[r²SCAN+rVV10] Ga2Ti7O6 (space group No. 12): net magnetic moment μ = 0.00 μ_B/atom
[r²SCAN+rVV10] PtSe2Br6 (space group P-1): net magnetic moment μ = 0.00 μ_B/atom
[r²SCAN+U] V2Cl5F (space group No. 43): net magnetic moment μ = 0.00 μ_B/atom
[DFT-r2SCAN] Gd2Y3P4 (space group No. 12): net magnetic moment μ = 0.00 μ_B/atom